First-principles data

When YAg3In2 (space group No. 12) is calculated with DFT (r2SCAN), the reflectance at a wavelength of 450 nm is 58 %, the reflectance at a wavelength of 550 nm is 61 %, the reflectance at a wavelength of 633 nm is 65 % and the reflectance at a wavelength of 650 nm is 66 %.